Calculations on TiHf2NbC4 in Pmm2 with DFT-r2SCAN yield a density of electronic states g(E) within roughly 0.2 eV on either side of the Fermi level of 0.218 states/eV per atom.
Calculations on hexagonal MoRu₃ in #194 with DFT-HSE06 yield a density of electronic states g(E) within roughly 0.2 eV on either side of the Fermi level of 0.826 states/eV per atom.
Calculations on rhombohedral Ir₃Pd in #166 with DFT-HSE06 yield a density of electronic states g(E) within roughly 0.2 eV on either side of the Fermi level of 0.759 states/eV per atom and an average band velocity magnitude at EF of 6.553 10⁵ m/s.
With DFT-HSE06, we obtain for tetragonal Ta₃ZrW₂ in #123 (+1% uniaxial strain along [001]) a density of electronic states g(E) within roughly 0.2 eV on either side of the Fermi level of 0.785 states/eV per atom, an E_strain of 1.029 meV per atom and a σ (uniaxial, tension positive) of 1.740 GPa.
Calculations on rhombohedral Ga₂PSb in #160 (+2.4% uniaxial strain along [0001], other dimensions held) with DFT-PBEsol yield a density of electronic states g(E) within roughly 0.2 eV on either side of the Fermi level of 0.050 states/eV per atom, an E_strain of 5.655 meV per atom and a σ (uniaxial, tension positive) of 3.054 GPa.
With DFT-HSE06, we obtain for Ga3NPSb in P3m1 (at 2 GPa) a density of electronic states g(E) within roughly 0.2 eV on either side of the Fermi level of 0.078 states/eV per atom.
Calculations on tetragonal Rh₃Cu₂In in #123 (on the lattice of Rh3Zn2In) with DFT (LDA) yield a density of electronic states g(E) within roughly 0.2 eV on either side of the Fermi level of 1.286 states/eV per atom, a spin polarisation near the Fermi level of -20.75 % and a largest local spin magnetic moment μ_spin of 0.603 μ_B.
With DFT-PBEsol, we obtain for tetragonal ZrNbP in #139 a density of electronic states g(E) within roughly 0.2 eV on either side of the Fermi level of 0.524 states/eV per atom, a G_Hill of 72.12 GPa, an isotropic Young's modulus in the Voigt–Reuss–Hill (VRH) scheme of 190.7 GPa, a single-crystal elastic constant C11 of 225.7 GPa, a single-crystal elastic constant C12 of 190.4 GPa and a single-crystal elastic constant C13 of 107.1 GPa.
With BEEF-vdW, we obtain for tau-MnAl in #123 (+1% uniaxial strain along [100]) a density of electronic states g(E) within roughly 0.2 eV on either side of the Fermi level of 0.548 states/eV per atom, an average band velocity magnitude at EF of 4.553 10⁵ m/s, a spin polarisation near the Fermi level of -41.83 %, a largest local spin magnetic moment μ_spin of 2.381 μ_B, an E_strain of 0.768 meV per atom and a σ (uniaxial, tension positive) of 1.930 GPa. Measurements on unstrained MnAl (τ, P4/mmm) find an ordered moment of 1.94 μB (for Mn).
Calculations on hexagonal HfWRuC in #187 (on the lattice of TiWRuC) with DFT-HSE06 yield a density of electronic states g(E) within roughly 0.2 eV on either side of the Fermi level of 0.339 states/eV per atom.
With DFT-PBEsol, we obtain for rhombohedral PdAu₂Zn₂ in #166 (at 1.5 GPa) a density of electronic states g(E) within roughly 0.2 eV on either side of the Fermi level of 0.219 states/eV per atom.
With GAM, we obtain for cubic CrGe₄ in #229 a density of electronic states g(E) within roughly 0.2 eV on either side of the Fermi level of 0.640 states/eV per atom, a spin polarisation near the Fermi level of 34.12 % and a largest local spin magnetic moment μ_spin of 2.292 μ_B.